With DFT-r2SCAN, we obtain for an O atom (bonded to 1 Ga and 2 Zn; 3.06 Å from the defect) at an O vacancy holding two H (charge 0; as two H on metals; the missing O was bonded to 4 Zn; nearest metals Zn at 1.6 Å, Zn at 2.1 Å, Zn at 2.1 Å, Zn at 2.7 Å and Zn at 3.5 Å) in amorphous Ga-Zn-O with Ga:Zn = 1:5 (remark: such values missed their lab check; a learned potential made the glass; includes a lasting rearrangement of the glass) an electric quadrupole coupling constant C_Q of the O-17 nucleus of 5.04 MHz and a quadrupole asymmetry parameter η of 0.41.